Compound; Symmetry; System; Method; Remark; Result
Bi3SbTe6; R-3m; interstitial C, an ordered alloy; r2SCAN+rVV10; "the spin is unsure; a lower state may be missing"; "number of unpaired electrons per defect of charge +4 0.0; number of unpaired electrons per defect of charge +1 1; number of unpaired electrons per defect of charge -2 0.0; on-site magnetic moment of C in the +1 charge state, integrated over the PAW sphere 0.35 μB"
InAl₇N₈; Cm; Li atom occupying an In lattice site, an ordered alloy; r2SCAN; -; "number of unpaired electrons per defect of charge -1 1; number of unpaired electrons per defect of charge -2 0.0"
hafnon (hafnium silicate); -; Ni atom occupying a Hf lattice site; r2SCAN; -; "number of unpaired electrons per defect of charge +2 0.0; number of unpaired electrons per defect of charge -1 3; number of unpaired electrons per defect of charge -2 2; number of unpaired electrons per defect of charge -3 1; on-site magnetic moment of Ni in the -1 charge state, integrated over the PAW sphere 2.00 μB; on-site magnetic moment of Ni in the -2 charge state, integrated over the PAW sphere 1.74 μB"
ceria (CeO2); Fm-3m; interstitial B; r2SCAN; a lower state may be missing; "number of unpaired electrons per defect of charge +3 0.0; number of unpaired electrons per defect of charge +2 1"
wurtzite cadmium sulfide; P6₃mc; Pb atom occupying a Cd lattice site; r2SCAN+rVV10; -; "number of unpaired electrons per defect of charge +2 0.0; number of unpaired electrons per defect of charge +1 1; number of unpaired electrons per defect of charge 0 0.0; on-site magnetic moment of Pb in the +1 charge state, integrated over the PAW sphere 0.12 μB"
cubic yttrium oxide; Ia3̄; B at an interstitial site; r2SCAN; "the spin is unsure; a lower state may be missing"; "number of unpaired electrons per defect of charge -2 1; number of unpaired electrons per defect of charge -3 0.0"
C-type scandium oxide; -; Co atom occupying a Sc lattice site, on the 8a site with 6 O neighbours at a mean 2.12 Å; r2SCAN; -; "number of unpaired electrons per defect of charge +2 2; number of unpaired electrons per defect of charge +1 1; number of unpaired electrons per defect of charge -1 3; number of unpaired electrons per defect of charge -2 2; on-site magnetic moment of Co in the +2 charge state, integrated over the PAW sphere 1.52 μB; on-site magnetic moment of Co in the +1 charge state, integrated over the PAW sphere 1.01 μB"
cristobalite-like GeSe2; I-42d; Ba on Ge's site; r2SCAN+rVV10; -; "number of unpaired electrons per defect of charge +2 0.0; number of unpaired electrons per defect of charge +1 1; number of unpaired electrons per defect of charge 0 0.0; number of unpaired electrons per defect of charge -2 0.0"
rutile germanium dioxide; -; Si atom occupying an O lattice site; r2SCAN; -; number of unpaired electrons per defect of charge +6 0.0
zinc-blende GeSi; F-43m; K on Ge's site; r2SCAN; -; "number of unpaired electrons per defect of charge +1 0.0; number of unpaired electrons per defect of charge 0 1; number of unpaired electrons per defect of charge -1 0.0; on-site magnetic moment of K in the 0 charge state, integrated over the PAW sphere 0.01 μB"
In₃AlAs₄; P4̄3m; Rh atom occupying an In lattice site, an ordered alloy; r2SCAN+rVV10; the spin is unsure; "number of unpaired electrons per defect of charge +2 0.0; number of unpaired electrons per defect of charge +1 1; on-site magnetic moment of Rh in the +1 charge state, integrated over the PAW sphere 0.43 μB"
Zn₄SeS₃; P4̄3m; Pt at an interstitial site, an ordered alloy; r2SCAN; "the spin is unsure; a lower state may be missing"; "number of unpaired electrons per defect of charge +2 0.0; number of unpaired electrons per defect of charge +1 1; number of unpaired electrons per defect of charge 0 0.0; on-site magnetic moment of Pt in the +1 charge state, integrated over the PAW sphere 0.36 μB"
CuAu-I GaAlAs₂; -; Co atom occupying a Ga lattice site, an ordered alloy; r2SCAN; -; "number of unpaired electrons per defect of charge -1 3; on-site magnetic moment of Co in the -1 charge state, integrated over the PAW sphere 2.24 μB"
rhombohedral barium titanate; -; Mo at an interstitial site; r2SCAN; "the spin is unsure; a lower state may be missing"; "number of unpaired electrons per defect of charge +2 4; number of unpaired electrons per defect of charge +1 3; on-site magnetic moment of Mo in the +2 charge state, integrated over the PAW sphere 2.73 μB; on-site magnetic moment of Mo in the +1 charge state, integrated over the PAW sphere 2.48 μB"
Al₇BN₈; Cm; Li atom occupying an Al lattice site, an ordered alloy, on the 4b site with 4 N neighbours at a mean 1.90 Å; r2SCAN; -; "number of unpaired electrons per defect of charge +1 1; number of unpaired electrons per defect of charge 0 0.0"
Aurivillius-phase SrBi2Ta2O9; Cmc21; Na on Bi's site; r2SCAN; -; "number of unpaired electrons per defect of charge +3 1; number of unpaired electrons per defect of charge +1 1; number of unpaired electrons per defect of charge 0 0.0; number of unpaired electrons per defect of charge -2 0.0"
α-AlF3; R-3c; interstitial Ag; r2SCAN; "the spin is unsure; a lower state may be missing"; "number of unpaired electrons per defect of charge +2 1; number of unpaired electrons per defect of charge +1 0.0; on-site magnetic moment of Ag in the +2 charge state, integrated over the PAW sphere 0.64 μB"
alpha-As2Te3; C2/m; interstitial C; r2SCAN+rVV10; "the spin is unsure; a lower state may be missing"; number of unpaired electrons per defect of charge -2 0.0
ZB indium phosphide; -; Ce atom occupying an In lattice site; r2SCAN+rVV10; -; "number of unpaired electrons per defect of charge +1 0.0; number of unpaired electrons per defect of charge 0 1; on-site magnetic moment of Ce in the 0 charge state, integrated over the PAW sphere 0.94 μB"
zinc-blende cadmium telluride; -; As atom occupying a Te lattice site; r2SCAN+rVV10; -; "number of unpaired electrons per defect of charge 0 1; number of unpaired electrons per defect of charge -1 0.0"
Mg₃CdTe₄; P4̄3m; Bi atom occupying a Cd lattice site, an ordered alloy; r2SCAN+rVV10; -; "number of unpaired electrons per defect of charge +1 0.0; number of unpaired electrons per defect of charge 0 1; number of unpaired electrons per defect of charge -1 0.0; on-site magnetic moment of Bi in the 0 charge state, integrated over the PAW sphere 0.46 μB"
zinc-blende ZnS; F-43m; interstitial Mg; r2SCAN; a lower state may be missing; "number of unpaired electrons per defect of charge +2 0.0; number of unpaired electrons per defect of charge +1 1"
Si₂CN₄ (silicon carbodiimide nitride); Aea2; Sb atom occupying a C lattice site; r2SCAN; -; "number of unpaired electrons per defect of charge +1 0.0; number of unpaired electrons per defect of charge 0 1; number of unpaired electrons per defect of charge -1 0.0; number of unpaired electrons per defect of charge -2 1; number of unpaired electrons per defect of charge -3 0.0; on-site magnetic moment of Sb in the -2 charge state, integrated over the PAW sphere 0.27 μB"
ferroelectric LiTaO3; R3c; Cu on Ta's site; r2SCAN; the spin is unsure; "number of unpaired electrons per defect of charge +3 3; number of unpaired electrons per defect of charge +2 2; number of unpaired electrons per defect of charge -2 2; number of unpaired electrons per defect of charge -3 1; number of unpaired electrons per defect of charge -4 0.0; on-site magnetic moment of Cu in the +3 charge state, integrated over the PAW sphere 0.95 μB"
MgZnSe2; P-4m2; Ga on Zn's site, an ordered alloy; r2SCAN+rVV10; -; "number of unpaired electrons per defect of charge +1 0.0; number of unpaired electrons per defect of charge 0 1"
MgZn₇Se₈; F4̄3m; Mn at an interstitial site, an ordered alloy; r2SCAN; a lower state may be missing; "number of unpaired electrons per defect of charge +2 5; number of unpaired electrons per defect of charge +1 4; on-site magnetic moment of Mn in the +2 charge state, integrated over the PAW sphere 4.24 μB; on-site magnetic moment of Mn in the +1 charge state, integrated over the PAW sphere 3.84 μB"
rhombohedral perovskite lanthanum aluminate; -; Ta atom occupying a La lattice site; r2SCAN; the spin is unsure; "number of unpaired electrons per defect of charge +2 0.0; number of unpaired electrons per defect of charge +1 1; number of unpaired electrons per defect of charge 0 2; number of unpaired electrons per defect of charge -1 1; on-site magnetic moment of Ta in the +1 charge state, integrated over the PAW sphere 0.67 μB; on-site magnetic moment of Ta in the 0 charge state, integrated over the PAW sphere 1.32 μB"
InAl3As4; P-43m; interstitial Mo, an ordered alloy; r2SCAN; "the spin is unsure; a lower state may be missing"; "number of unpaired electrons per defect of charge +3 3; number of unpaired electrons per defect of charge +2 2; number of unpaired electrons per defect of charge +1 1; number of unpaired electrons per defect of charge 0 0.0; on-site magnetic moment of Mo in the +3 charge state, integrated over the PAW sphere 2.24 μB; on-site magnetic moment of Mo in the +2 charge state, integrated over the PAW sphere 1.48 μB"
ZrSiO4; I41/amd; Cu on Zr's site; r2SCAN; the spin is unsure; "number of unpaired electrons per defect of charge +1 2; number of unpaired electrons per defect of charge 0 3; number of unpaired electrons per defect of charge -1 2; number of unpaired electrons per defect of charge -2 1; number of unpaired electrons per defect of charge -3 0.0; on-site magnetic moment of Cu in the +1 charge state, integrated over the PAW sphere 0.99 μB"
Al₈SbAs₇; F4̄3m; Ir atom occupying an Al lattice site, an ordered alloy, on the 16e site with 3 As + 1 Sb neighbours at a mean 2.49 Å; r2SCAN; the spin is unsure; "number of unpaired electrons per defect of charge +2 0.0; number of unpaired electrons per defect of charge +1 1; number of unpaired electrons per defect of charge -1 1; on-site magnetic moment of Ir in the +1 charge state, integrated over the PAW sphere 0.41 μB; on-site magnetic moment of Ir in the -1 charge state, integrated over the PAW sphere 0.46 μB"
InAlP₂; P4̄m2; Sb atom occupying a P lattice site; r2SCAN; -; "number of unpaired electrons per defect of charge +1 1; number of unpaired electrons per defect of charge 0 0.0; on-site magnetic moment of Sb in the +1 charge state, integrated over the PAW sphere 0.17 μB"
tetragonal lead titanate; P4mm; Li atom occupying a Ti lattice site; r2SCAN; -; "number of unpaired electrons per defect of charge -2 1; number of unpaired electrons per defect of charge -3 0.0"